DFT results

compound  symmetry  system  functional  result
Mg3Co2O6  C2/m  -  r2SCAN  volume 9 Å³ per atom
WC on 3 nm HfO2 and 0.5 nm SiO2, cap plane with 2 Y, contact plane with 2 Ta  -  -  PBEsol interface line-up with HSE06 oxide band edges  effective work function 4.80 eV
W2SCl2  Cmcm  -  r²SCAN+rVV10  density 7.29 g/cm³; energy above competing phases 73 meV/atom; cohesive energy 5.27 eV/atom
UAu4Zn2  I4/mmm  (101) surface  RPBE  adsorption energy of H by RPBE 0.09 eV; adsorption energy of CO by RPBE -0.68 eV; adsorption energy of H less that of CO by RPBE 0.77 eV
NaYTiO$_4$  Pnma  -  r2SCAN  net magnetic moment 0.0 μB per atom
NpCu4Al8  I4/mmm  -  r2SCAN  density 6.01 g/cm³; energy above competing phases -30 meV/atom; cohesive energy 4.07 eV/atom; states at Fermi level 0.23 per eV per atom
GaZrSe  I4/mmm  (001) slab  r²SCAN+rVV10  surface energy 0.6 J/m²
Pb$_7$HgI$_{16}$  C2/m  -  rev-vdW-DF2  formation energy -0.6 eV per atom
LaBiO$_3$  P4/nmm  -  r²SCAN+D4  density 7.73 g/cm³; energy above competing phases 54 meV/atom
TiN/HfO$_2$/SiO$_2$ heterostructure (t_HfO$_2$ = 2.8 nm, t_SiO$_2$ = 0.7 nm) whose cap, oxygen and contact planes respectively contain 1 Al, 3 vacant site(s) and 4 vacant site(s)  -  -  Ours   (PBE)  threshold voltage 0.133 V; log10 of the gate leakage -7.57 A/cm²; channel charge 7.41 10¹²/cm²; effective work function 4.35 eV; work of separation 9.30 J/m²
GaN: GaN with 3 Be and 2 H added, and 3 Ga removed, in charge state −1, structure 4c6161  -  -  r2SCAN  energy from the start -1.58 eV
HoScBr2Cl4  F222  -  r²SCAN+rVV10  volume 30 Å³ per atom